We ran r²SCAN+rVV10 on a (100) slab of TaOI3 in C2/m and found that its γ_surf is 0.2 J/m2.